At the ωB97M-V/C-PCM//B3LYP-D4 level, the aqueous-phase reaction of water with SiH(OSiH₃)₂–OSiH₃ (hydrogen silsesquioxane cluster model) that breaks the Si–O bond (model with 3 extra explicit waters, reacting associatively in pure water) (remark: this method missed its lab check; in ωB97M-V/SMD it lies below a neighboring minimum, so is no barrier from that side) shows a Gibbs energy of the second transition state relative to the separated reactants (H transfer, 25 °C) of 83.5 kJ/mol and a Gibbs energy of the third transition state relative to the separated reactants (Si-O breaks and H transfer, 25 °C) of 85.3 kJ/mol.
At the ωB97M-V/C-PCM//B3LYP-D4 level, the aqueous cleavage of the Si-O bond of Si(OH)2-O in the ring Si(OH)2O(Si(OH)2O)3 (a cluster model of SiO2) by HF with H3O⁺ (associative reaction path, 1 M etchant as a preformed complex, 3 added explicit waters) (remark: this method missed its lab check; in ωB97M-V/SMD it lies below a neighboring minimum, so is no barrier from that side) shows a Gibbs energy of the second transition state relative to the separated reactants (H transfer, 25 °C) of 27.7 kJ/mol and a Gibbs energy of the fourth transition state relative to the separated reactants (Si-O breaks, 25 °C) of 27.2 kJ/mol.
According to LC-ωPBE-D3(BJ)/SMD//B3LYP-D4, the aqueous oxidation of the Ge-Te bond of GeH2(OH)-TeGeH3 (a cluster model of GeTe) by H2O2 (3 further explicit waters, etchant at 1 mol/L, multistep oxidation) (remark: this method missed its lab check; in ωB97M-V/SMD it lies below a neighboring minimum, so is no barrier from that side) has a Gibbs energy of the second transition state relative to the separated reactants (2 H transfers, 25 °C) of -112.8 kJ/mol.
At the ωB97M-V/SMD//B3LYP-D4 level, the aqueous SiH₂(OH)-Ge(GeH₃)₃ + HF₂⁻ reaction (Si–Ge cleavage, SiGe cluster model) (extra explicit waters: 3, etchant: 1 M, mechanism: associative) (remark: this method missed its lab check; in ωB97M-V/SMD it lies below a neighboring minimum, so is no barrier from that side; the vibrations don't confirm a saddle) shows a Gibbs energy of the second transition state relative to the separated reactants (Si-Ge breaks, 25 °C) of 30.2 kJ/mol.
At the ωB97M-V/C-PCM//B3LYP-D4 level, silicon nitride Si-N scission by OH⁻ with N(CH₃)₄⁺ (aqueous, cluster model Si(NHSiH₃)₂F-NHSiH₃) (associative reaction path, 1 M etchant as a preformed complex, 3 added explicit waters) (remark: this method missed its lab check; in ωB97M-V/SMD it lies below a neighboring minimum, so is no barrier from that side) shows a Gibbs energy of the second transition state relative to the separated reactants (H transfer, 25 °C) of 7.9 kJ/mol.
According to PBE0-D3(BJ)/SMD//B3LYP-D4, the breaking of the Si-C bond in a cluster model of SiC or SiCO, Si(OH)₂F-CH₂SiH₃, through acid hydrolysis with H₃O⁺ in water (reactants plus 3 explicit H2O, etchant conc. 1 M, direct non-adduct route) (remark: this method missed its lab check; no saddle was found, so a constrained structure stands in for it; probably too high, as the hydronium must stay beside the bond) has a Gibbs energy of the second transition state relative to the separated reactants (Si-O forms, Si-C breaks and H transfer, 25 °C) of 169.2 kJ/mol.
According to LC-ωPBE-D3(BJ)/SMD//B3LYP-D4, the Si–O bond-breaking reaction of the SiO₂ model cluster Si(OH)₃-OSi(OH)₃ with HF and H₃PO₄ in water (associative reaction path, 1 M etchant as a preformed complex, 3 added explicit waters) (remark: this method missed its lab check; in ωB97M-V/SMD it lies below a neighboring minimum, so is no barrier from that side) has a Gibbs energy of the second transition state relative to the separated reactants (H transfer, 25 °C) of 32.6 kJ/mol.
At the DLPNO-CCSD(T)/CBS//B3LYP-D4 plus ωB97M-V/SMD solvation level, the HF₂⁻-induced splitting of the Si–N bond of the water-solvated silicon nitride cluster SiF₃-NHSiH₃ (extra explicit waters: 3, etchant: 1 M, mechanism: associative) (remark: this method missed its lab check; in ωB97M-V/SMD it lies below a neighboring minimum, so is no barrier from that side) shows a Gibbs energy of the second transition state relative to the separated reactants (H transfer, 25 °C) of -7.9 kJ/mol.